Simulation summary

DD-PBE0 on HSE06 geometries gives an interstitial O atom (O_{i}) in 4H-CSi (4H polytype, charge +1, spin 1/2, about Cs symmetry, nucleus: O with 1 C at 1.39 Å and 2 Si at 1.76 Å, part of the defect, 1.39 Å from the atom with the most spin) a ¹⁷O A_iso of -2.65 MHz, a uniaxial hyperfine constant b of the oxygen-17 nucleus (A∥ = a + 2b) of -9.95 MHz, an eQV_zz/h at the ¹⁷O nucleus of 9.90 MHz and a local spin population from Voronoi analysis of 0.054 electrons.
r²SCAN + one-dimensional multiphonon theory with HSE06 coupling gives Mg on Si's site next to a vacancy of N in beta-Si3N4 in P63/m (on the N site with 3 Si neighbours at a mean 1.73 Å, net spin 1 μB at charge 0 and 0 μB at charge -1) (remark: one charge is never the lowest (negative U); from an extrapolated curve; near or past the s-wave limit, so it only shows fast capture; such values missed their lab check badly, and real capture can be far faster) a direct MPE hole capture cross section at 300 K (initial charge -1) of 1e-15 cm².
ωB97X-D3(BJ) predicts that gaseous WOBr⁻ (triplet, anion of: bromooxotungsten) (remark: a ground state's spin is unsure) has a vibrational zero-point energy of 0.078 eV.
ωB97X-D3(BJ) gives the pre-reactive complex in the gas-phase reaction of MoOF4 with SiH(OSiH3)3 to form MoO(Si(OSiH3)3)F3 and HF (singlet; second reactant: a molecular model of a hydride; surface modeled: silica) a H–F distance (bond formed in the reaction) of 2.68 Å and a bond order (Mayer) of the H–F bond formed on going from reactants to products of 0.00.
LAK on r²SCAN geometries gives an O atom (bonded to 2 In and 1 Zn; 3.54 Å from the defect) at interstitial H (charge -1; as H on metal; nearest metals Zn at 1.8 Å, In at 1.8 Å, Zn at 3.0 Å, Ga at 3.0 Å and In at 3.0 Å) in amorphous In-Ga-Zn oxide (In:Ga:Zn = 2:1:2) (remark: such values missed their lab check; a learned potential made the glass; usually not the lowest form at this charge; includes a lasting rearrangement of the glass) an oxygen-17 quadrupolar coupling C_Q of 5.47 MHz.
rev-vdW-DF2 predicts that the decomposition of chemisorbed or physisorbed CH3CC to surface-bound CH2CC and H on Al/Sc-terminated Al3Sc(111) has a transition-state C–H bond length for the bond being broken of 1.56 Å, a magnitude of the imaginary frequency at the transition state in the rigid-slab approximation of 945 cm-1, a net atomic Bader charges summed over the adsorbate in the transition state of -1.80 e and a zero-point energy correction to the forward activation energy of -0.16 eV.
PBEsol ΔSCF on r²SCAN+rVV10 geometries gives a C atom (bonded to 3 H and C; 2.5 Å above the adsorbate-free surface's top heavy atom) of intact adsorbed acetylacetone (enol) on Mo(110), with half a layer of O in threefold hollows (2×1) (coverage 0.89 per nm²) (remark: not checked against measurements; at best metastable, as a reacted form is lower) a core-level C 1s binding-energy shift (relative to C bonded to 3 H and C in gaseous Hacac, 1.50 Å from its heavy neighbour, after adding the adsorbate-free surface's work function) of -0.84 eV.
transition-state theory on optB88-vdW//r²SCAN+rVV10 (no better than guessing on published processes) gives the initial uptake of tetrakis(tert-butoxo)hafnium with no inhibitor on bare Mo(110) vs. a-HfO2 (6.7 OH/nm²) (at 10 Pa precursor) (remark: r2SCAN+rVV10 missed its lab check on sticking probabilities; first steps on ideal surfaces, not a film's selectivity; one patch of a glass that a learned potential made; this approach missed its lab check on selectivity; uptake on Mo(110) may be too high) a log10 of the uptake selectivity for Mo(110) over HfO2 (ratio of rates) at 150 °C of 0.0, a log10 of the uptake selectivity for Mo(110) over HfO2 (ratio of rates) at 250 °C of 0.0 and a log10 of the uptake selectivity for Mo(110) over HfO2 (ratio of rates) at 350 °C of 0.0.
dielectric-dependent range-separated hybrid r²SCAN predicts that free-standing monolayer phosphorene with an In adatom (remark: depends on the cell's size; such values missed their lab check) has a trap level E_t − E_v (+1/0) of 1.30 eV, a trap depth E_c − E_t (+1/0) of 0.85 eV, an ε(+1/0) vs. vacuum of -4.46 eV, a trap level E_t − E_v (0/-1) of 2.33 eV, a trap depth E_c − E_t (0/-1) of -0.17 eV and an ε(0/-1) vs. vacuum of -3.43 eV.
harmonic transition-state theory on RPBE//rev-vdW-DF2 predicts that cleavage of hydrogen from surface-bound CHCCHC, with CHCCC and H both staying adsorbed, on θ-CuAl2(001) terminated by aluminum has a log10 of the reverse rate coefficient in s⁻¹ per surface site at 300 °C, for unit coverages of the reacting species of 4.5.
TASK on r²SCAN+rVV10 geometries predicts that 2H-MoSe2 (P63/mmc) with 12.5% of the Mo atoms replaced by V (2.0×10²¹ cm⁻³) (layered bulk crystal, periodic neutral dopants, pristine r2SCAN+rVV10 cell, no SOC) (remark: not checked against measurements) has an energy of the conduction valley at 0.25 of the way from K to H relative to the band edge (undoped host) of 0.032 eV, a change on doping in the energy of the conduction valley at 0.25 of the way from K to H relative to the band edge of -0.043 eV, a depth of the valence valley at K below the valence band edge (undoped host) of 0.330 eV and a change on doping in the depth of the valence valley at K below the valence band edge of 0.090 eV.
HSE06-D3(BJ)//r²SCAN+rVV10 gives the reaction Zn* + F* + Hhfac(g) → Zn(hfac)* + HF(g) at a top Zn atom (originally bonded to 4 F and 1 O) on fluorinated wurtzite ZnO(10-10), with 11.9 F per nm² (1.34 nm² cell) (remark: not checked against measurements; the surface is metastable, as it has a lower form) a reaction energy of the ligand uptake step of -0.12 eV.
r2SCAN gives a F–Si defect pair (F_{i}–Si_{Hf}) in monoclinic HfO2 (charge -1, C1 symmetry, local vibrational mode: the highest of 4, shared by the defect's Si and F) (remark: its lab check passed, but had no case like this) an isotopic shift Δν in the harmonic approximation (³⁰Si relative to ²⁸Si at the Si atom of the defect) of -16.5 cm-1 and a change in harmonic vibrational frequency on ¹⁸O labelling of one ¹⁶O lying 1.60 Å from the Si of the defect of -5.7 cm-1.
r²SCAN+rVV10 gives C2H6 on the (0001) face of low-quartz SiO2 bearing 9.7 geminal silanol groups per nm² (intact molecule, surface coverage 0.70 nm^-2) a net atoms-in-molecules (Bader) charge on the adsorbate of 0.01 e and a change in vacuum level on adsorption of -0.06 eV.
LAK gives orthorhombic Pd3Be intermetallic in Cmcm (crystal structure from r2SCAN, cell edges a, c, b in order of increasing length) a Sharvin conductance per unit area through the (001) plane of 0.547 ×10¹⁵ S/m², a Sharvin conductance per unit area through the (100) plane of 0.728 ×10¹⁵ S/m², a Sharvin conductance per unit area through the (010) plane of 0.585 ×10¹⁵ S/m², a Sharvin conductance per unit area through the (110) plane of 0.704 ×10¹⁵ S/m², a Sharvin conductance per unit area through the (101) plane of 0.693 ×10¹⁵ S/m² and a Sharvin conductance per unit area through the (011) plane of 0.539 ×10¹⁵ S/m².
r²SCAN with semicore states predicts that an O atom (bonded to 1 In and 3 Zn at 1.97 to 2.16 Å) in amorphous In-Ga-Zn oxide (In:Ga:Zn = 2:1:1) (defect-free, quenched sample 5) (remark: such values missed their lab check; a learned potential made the glass) has an oxygen-17 quadrupolar coupling C_Q of 3.04 MHz.
LDA gives perovskite SrHfO3 with 1 Ga for Hf and 1 interstitial H in 8 formula units (lowest arrangement found, stress-free, space group P1, pseudocubic axes a ≤ b ≤ c, single domain at 0 K and fixed strain) (remark: the same calculation in r2SCAN+rVV10 missed its lab check) a directionally averaged static relative permittivity ε_r of 26.9, a static ε_r (E ∥ a) of 25.1, a static κ along the b axis of 26.0 and a static dielectric constant along c of 29.6.
r²SCAN-D4//PBE0-D3(BJ) gives the gas-phase reaction HfCl3(StBu) → HfCl3(SH) + Me2C=CH2 (remark: not checked against measurements) a one-step activation enthalpy at 298 K of 143.8 kJ/mol.
harmonic transition-state theory on RPBE//rev-vdW-DF2 gives the loss of O from cyclo[CH(O)CHCHCHCHCH](a) to yield C6H6(a) + O(a) on Rh(211) a log10 of the rate constant of the forward reaction in s⁻¹ at 200 °C of 6.0, a log10 of the rate constant of the forward reaction in s⁻¹ at 300 °C of 7.3, a log10 of the rate constant of the forward reaction in s⁻¹ at 400 °C of 8.2 and a log10 of the reverse rate coefficient in s⁻¹ per surface site at 300 °C, for unit coverages of the reacting species of -4.4.
r²SCAN + dilute-defect thermodynamics predicts that Ni on the Al site (Ni_{Al}) in orthorhombic Ni5Al3 intermetallic in Cmmm (the 2b Al site, with the a axis shorter than b) (remark: not checked against measurements) has an effective energy of formation of the defect at low temperature, stoichiometric crystal of 0.45 eV.
PBE0-D3(BJ) predicts that the gas-phase reaction BiMe3 + NH3 → BiMe2(NH2) + CH4 (remark: not checked against measurements; the barrier from the reactants' complex may be much higher) has a single-step enthalpy barrier at 298 K from separated reactants of 165.0 kJ/mol and an activation entropy ΔS‡ at 298 K and 1 bar, elementary step, referenced to the isolated reactants of -134 J/(mol K).
r²SCAN + harmonic transition-state theory gives the AsGaIn≡As• defect near the interface of Al2O3 on As-ended In0.5Ga0.5As(001) (1.3 Å into the In0.5Ga0.5As from interface 1, the upper As-terminated (001) face of In0.5Ga0.5As against Al2O3, total charge 0, reaction: As-H + HF → As-F + H2) (remark: one path at one site in one model; an end point may not be fully relaxed; more than one step, with one saddle converged; only H's modes are counted, with one too many at the saddle; no tunnelling; not checked against measurements) a k_r,H/k_r,D at 125 °C of 1.0 and a k_r,H/k_r,D at 400 °C of 1.0.
transition-state theory on optB88-vdW//r²SCAN+rVV10 (no better than guessing on published processes) gives the initial uptake of bis(ethylcyclopentadienyl)ruthenium after the inhibitor C6H6 (100 Pa; a layer with a one-molecule gap in each cell wherever it stays) on bare Ru(0001) versus methylated amorphous SiO2 (a model of SiOCH), with 2.8 Si-CH3 and 1.4 OH per nm² (precursor at 10 Pa) (remark: r2SCAN+rVV10 missed its lab check on sticking probabilities; first steps on ideal surfaces, not a film's selectivity; one patch of a glass that a learned potential made; the limits are for a further step that takes 1 s or no time; the slab may have a lower form; this approach missed its lab check on selectivity; uptake on Ru(0001) is rough; uptake on SiOCH may be too high) a lower limit of log_10[R_uptake(Ru(0001))/R_uptake(SiOCH)] at 150 °C of 11.4 and an upper estimate of log10 of the uptake rate on Ru(0001) relative to SiOCH at 150 °C of 15.1.
PBE0-D3(BJ) gives gaseous BBr3(thf) (thf: tetrahydrofuran) a molecular dipole of 7.27 D, a HOMO level of -7.23 eV, a calculated HOMO/LUMO gap, ΔE_H-L of 6.64 eV, a ZPE of 332.2 kJ/mol, a S°_298 of 445 J/(mol K) and a wavenumber of the strongest IR-active mode in the harmonic approximation of 679 cm-1.
PBEsol gives a periodically ordered alloy containing 1 Ga_Al per 2 Al lattice sites in aluminum nitride AlN in P6_3mc (wurtzite-derived AlGaN2 cell in P3m1, no net charge, (0001) planes fully occupied by gallium, shear loading along [-12-10] on (10-10), relaxed so that only the applied shear stress remains) a τ_true at shear strain γ = 21% of 17.7 GPa, a τ_true at shear strain γ = 24.5% of 18.3 GPa and a τ_true at shear strain γ = 28% of 17.9 GPa.
r²SCAN-D4/SMD//B3LYP-D4 predicts that the aqueous cleavage of the Sn-O bond of Sn(CH3)(OH)2-OSn(OH)2CH3 (a cluster model of a tin-oxo resist) by H2O2 (keeping its O-O bond) (extra explicit waters: 3, etchant: 1 M, path: new group binds to the metal first) (remark: this method missed its lab check; includes the metal's uptake of water; the metal may hold too few waters; forms with a further bridge, which can be much lower, were left out) has a free energy of the pre-reaction complex with respect to the isolated reactants at 25 °C of -16.2 kJ/mol, a free energy of TS1 with respect to the isolated reactants at 25 °C (Sn–O formation with 2 H transfers) of -19.6 kJ/mol, a free-energy difference at 25 °C (first intermediate, with the bond intact and a non-water entering group attached to the metal, minus separated reactants) of -23.3 kJ/mol, a free energy of the second transition state (2 hydrogen transfers) with respect to the isolated reactants at 25 °C of -8.3 kJ/mol, a ΔG of the second intermediate vs. separated reactants (bond intact, new ligand other than H2O on the metal, 25 °C) of -18.2 kJ/mol and a ΔG(TS3, Sn–O cleavage) vs. separated reactants at 25 °C of 4.0 kJ/mol.
r²SCAN+rVV10//rev-vdW-DF2 predicts that Ni(CH3N(CH3)CHCH(CH3)O)* → Ni* + CH3N(CH3)CHCH(CH3)O* on the Si-terminated NiSi2(111) surface (remark: this method puts whole depositions too far uphill) has an energy of reaction with all species adsorbed separately of 0.34 eV.
r2SCAN predicts that wurtzite GaN co-doped with Ca (25% of cation sites) and Si (25% of cation sites) (zero pressure, single Ga24Ca12Si12N48 SQS realization, uniform (no nucleation or domain walls) switching through the layered hexagonal structure) (remark: not checked against measurements) has a barrier height for polarization switching of 362.1 meV per formula unit, an energy offset of the reversed-polarization state from the starting state, without dopant migration of 5.2 meV per formula unit and a half the switched polarization along c of 119.9 μC/cm2.
r2SCAN gives the P-4m2 phase of Si3Ge with tellurium substituted for 2.08% of its germanium atoms (2.5×10²⁰ dopants per cm³) (ordered alloy, neutral dopants in a periodic supercell, undoped r2SCAN lattice parameters, without SOC) (remark: the same calculation in HSE06 missed its lab check; the Fermi level is uncertain; the sampled k-points may miss some valleys) a Fermi energy measured from the top of the valence band of 0.708 eV.
HSE06 on r²SCAN geometries gives an In atom (bonded to 6 O at 2.07 to 2.37 Å) in amorphous In-Ga-Zn oxide (In:Ga:Zn = 3:1:2) (defect-free, quenched sample 1) (remark: such values missed their lab check, which had only other elements; a learned potential made the glass) a ¹¹⁵In quadrupolar coupling constant C_Q of 230 MHz.
a mean-field microkinetic model on RPBE//rev-vdW-DF2 (worse than guessing on published processes) gives thermal ALD of TiSi2 on Si-terminated C54-TiSi2(111) from Ti(N(CH3)2)4, then Si2Cl6, then H2 (doses: 10 Pa for 2 s then 100 Pa for 10 s then 100 Pa for 10 s, with 5 s purges) (remark: this model missed its lab check; growth from the precursor alone may be false; the model has no sink for the precursor's carbon, so any that stays limits growth; saturation is unsure, as dense layers rebuild the surface; no growth of TiSi2; that may be false, as this functional puts deposition too far uphill) a net Si gain per ALD cycle at a substrate temperature of 400 °C of 0.00 atoms/nm² and a net Ti gain per ALD cycle at a substrate temperature of 400 °C of 0.00 atoms/nm².
r²SCAN+rVV10 gives polar orthorhombic (Pca21) ZrO2 with Ti on 6.25% of the cation sites ((111) film at +3% biaxial strain, one quasi-random Zr30Ti2O64 cell, single domain, axis 1 the long one and 3 along the polarization as counted from fluorite) (remark: not checked against measurements; the polar phase is strongly distorted) an elastic stiffness constant C44 of 66 GPa, an elastic stiffness constant C55 of -19 GPa and an elastic stiffness constant C66 of 65 GPa.